Calculated properties

According to DFT-r2SCAN, a (21-30)-oriented surface of PtW2N3 (P-6m2, No. 187) has a surface energy σ of 2.7 J/m².
According to r²SCAN+rVV10, a (310)-oriented surface of filled skutterudite BaIr4As12 has a surface energy σ of 1.1 J/m².
At the DFT-r2SCAN level, a (11-21)-oriented surface of Ca18HfOsMo4O36 (P-3, No. 147) shows a surface energy σ of 1.0 J/m².
According to r²SCAN+rVV10, the (103) surface of LaBiO2Te (I4mm) has a surface energy σ of 0.8 J/m².
According to DFT-r2SCAN, a (113)-oriented surface of LiFeO2 (Cmc21, No. 36) (remark: perhaps lowered by a distortion) has a surface energy σ of 1.2 J/m².
According to DFT-r2SCAN, a (110)-oriented surface of Pd8Zn3Al4Ge (Pm-3m, No. 221) has a surface energy σ of 1.2 J/m².
At the r²SCAN+rVV10 level, a (110)-oriented surface of Ti5Fe2Ru8Sn2Si3 (C2/m, No. 12) (without spin polarization) shows a surface energy σ of 3.0 J/m².
According to DFT-r2SCAN, the (130) surface of Ca8Ga12O25(O2) (Cmm2) has a surface energy σ of 1.2 J/m².
According to DFT-r2SCAN, a (0001)-oriented surface of LiIrAsP (P63mc, No. 186) has a surface energy σ of 0.9 J/m².
At the DFT-r2SCAN level, the (10-1) surface of Na3Ge3TaSi2O14 (P1) shows a surface energy σ of 1.0 J/m².
According to DFT-r2SCAN, a (01-12)-oriented surface of Bi6Al5IrTe6O36 (P321, No. 150) has a surface energy σ of 1.0 J/m².
According to r²SCAN+rVV10, the (101) surface of PaOI3 (C2/m) has a surface energy σ of 0.1 J/m².
At the DFT-r2SCAN level, the (001) surface of RbV4O10 (Cmcm) shows a surface energy σ of 0.2 J/m².
According to DFT-r2SCAN, a (0001)-oriented surface of ZrVZn4 (P63mc, No. 186) has a surface energy σ of 1.7 J/m².
At the DFT-r2SCAN level, a (10-12)-oriented surface of TaMo5Te8 (P31, No. 144) shows a surface energy σ of 0.4 J/m².
According to r²SCAN+rVV10, a (110)-oriented surface of ordered In0.25Ga0.25Al0.5Sb (I-42m, No. 121) has a surface energy σ of 0.7 J/m².
According to DFT-PBEsol, a (001)-oriented surface of Ir3PtP2 (I41md, No. 109) has a surface energy σ of 1.9 J/m².
At the DFT-r2SCAN level, a (10-12)-oriented surface of ordered Hf0.5Zr0.5N (P63/mmc, No. 194) shows a surface energy σ of 2.2 J/m².
At the DFT (LDA) level, a (011)-oriented surface of SrCa2Be2ZnSi3 (Cmcm, No. 63) shows a surface energy σ of 1.1 J/m².
According to DFT-r2SCAN, the (10-1) surface of Sr2MgSbO5F (Pc) has a surface energy σ of 1.1 J/m².
At the DFT-r2SCAN level, a (111)-oriented surface of Hf4Ru7As6 (Im-3m, No. 229) shows a surface energy σ of 1.6 J/m².
According to r²SCAN+rVV10, a (103)-oriented surface of ordered Al2Ge0.5Si0.5Te (I-42m, No. 121) has a surface energy σ of 0.9 J/m².
At the r²SCAN+rVV10 level, a (211)-oriented surface of BaBe2As2 (I4/mcm, No. 140) shows a surface energy σ of 0.7 J/m².
At the DFT-r2SCAN level, the (11-20) surface of 15R-SiC (R3m) shows a surface energy σ of 3.1 J/m². In the lab, SiC (hexagonal, P63mc) shows a mean surface energy of 3 J/m².